Computed values

Task: estimate the DFT-r2SCAN result for YCu2F6 [C2/m].
Answer: elastic constant (C46) 6.4 GPa

Q: What does r2SCAN+rVV10 give for monoclinic K2YBiTe4 [P2/m, no. 10]?
A: The elastic constant (C11) is 62.5 GPa, the elastic constant (C12) is 16.1 GPa, the elastic constant (C13) is 20.2 GPa, the elastic constant (C22) is 61.0 GPa, the elastic constant (C23) is 19.7 GPa and the elastic constant (C33) is 45.4 GPa.

Task: estimate the DFT-r2SCAN result for orthorhombic Ca3Pd4Al4 [Immm, no. 71].
Answer: elastic constant (C11) 131 GPa, elastic constant (C12) 71.7 GPa, elastic constant (C13) 59.4 GPa, elastic constant (C22) 124 GPa, elastic constant (C23) 54.8 GPa and elastic constant (C33) 140 GPa

Task: estimate the DFT-r2SCAN result for orthorhombic Ta6NbPd [Cmmm, no. 65].
Answer: elastic constant (C11) 286 GPa, elastic constant (C12) 161 GPa, elastic constant (C13) 162 GPa, elastic constant (C22) 268 GPa, elastic constant (C23) 168 GPa and elastic constant (C33) 272 GPa

Task: estimate the DFT-r2SCAN result for monoclinic IrPt3Ge4 [Pm, no. 6].
Answer: elastic constant (C46) -2.4 GPa

Task: estimate the DFT-r2SCAN result for rhombohedral Ir3Te2Se6 [R-3, no. 148].
Answer: elastic constant (C11) 158 GPa, elastic constant (C12) 54.7 GPa, elastic constant (C13) 51.3 GPa, elastic constant (C33) 140 GPa, elastic constant (C44) 71.2 GPa and elastic constant (C14) 12.2 GPa

Q: What does DFT-r2SCAN give for HgZn3S4 [Pmn21]?
A: The elastic constant (C11) is 112 GPa, the elastic constant (C12) is 56.5 GPa, the elastic constant (C13) is 45.4 GPa, the elastic constant (C22) is 112 GPa, the elastic constant (C23) is 45.2 GPa and the elastic constant (C33) is 137 GPa.

Q: What does DFT-r2SCAN give for monoclinic Y2WCrC3 [Cm, no. 8]?
A: The elastic constant (C46) is 16.8 GPa.